compound  system  theory  remark  σ_peak (O K-edge absorption, 1st of 2 peaks) [Mb]  σ_abs at O K-edge peak 2 of 2 [Mb]
InGaZnO₄ in the amorphous phase  O atom (neighbours Ga at 1.85 Å (which has 4 O), Ga at 1.96 Å (5 O), In at 2.16 Å (5 O)), undefected host, quenched structure no. 1, broadening width 1 eV, energies corrected to reproduce the experimental peak in ZnO  r²SCAN with a full core hole  not checked against measurements; a learned potential made the glass  1.27  0.44